Computed values

CaLaIrZn (Amm2) by rev-vdW-DF2 (remark: doubtful: it includes the strain energy of another functional's geometry) => energy of formation -0.45 eV per atom
C4H3N3 (Pc), +3% strain applied along the [001] axis by r2SCAN+D3(BJ) (remark: doubtful) => mean electron mass 3.32 electron masses